First-principles data

## HfIr2Sn2Sb in R3m
r2SCAN meta-GGA results
energy of formation: -0.60 eV/atom

## La2ZnSb4 in P-4m2
r2SCAN+rVV10 results
energy of formation: -0.95 eV/atom

## AcCuSn in P42mc
r2SCAN meta-GGA results
energy of formation: -0.60 eV/atom

## CsLi2BP2 in I4/mmm
r2SCAN+rVV10 results
energy of formation: -0.60 eV/atom

## Nb2F9 in C2
r2SCAN meta-GGA results
energy of formation: -3.22 eV/atom

## Ba3Fe4O8Br2 in R-3
GGA-PBE results
energy of formation: -1.93 eV/atom

## CoThI5Br in P-1
r2SCAN+U results
energy of formation: -1.06 eV/atom

## CsGaTe2 in C2/c
r2SCAN+rVV10 results
energy of formation: -0.87 eV/atom

## Ca3TlAs in Cmcm
r2SCAN meta-GGA results
energy of formation: -0.82 eV/atom

## KCa(OH)3 in P1
r2SCAN meta-GGA results
energy of formation: -1.76 eV/atom

## NaLiCoS2 in P21/c
r2SCAN meta-GGA results
energy of formation: -1.08 eV/atom

## LiLu2AuO4 in R3m
HSE06 hybrid DFT results
energy of formation: -2.61 eV/atom

## Ba2SmFe3O8 in P4/mmm
r2SCAN+U results
energy of formation: -2.55 eV/atom

## NiAlSi in F-43m
r2SCAN meta-GGA results
energy of formation: -0.53 eV/atom

## Rb2Te in P63/m
r2SCAN+rVV10 results
energy of formation: -1.08 eV/atom

## Rb2MnTe2 in Ibam
GGA-PBE results
energy of formation: -0.78 eV/atom

## LaAuZn in Pnma
GGA-PBE results
energy of formation: -0.68 eV/atom

## TiMoC2 in R-3m
r2SCAN meta-GGA results
energy of formation: -0.52 eV/atom

## GeS2Br6F6 in P-3
HSE06+D3 results
energy of formation: -1.01 eV/atom

## Zr2Nb2Fe3 in P6/mmm
r2SCAN meta-GGA results
energy of formation: -0.04 eV/atom

## BaNd2ZnO5 in I4/mcm
r2SCAN meta-GGA results
energy of formation: -3.04 eV/atom

## K2Ir3Te6 in R-3
r2SCAN+rVV10 results
energy of formation: -0.52 eV/atom

## LiFe3O4 in Pmmn
r2SCAN+U results
energy of formation: -1.66 eV/atom

## PdAl2S4 in Fddd
r2SCAN meta-GGA results
energy of formation: -0.94 eV/atom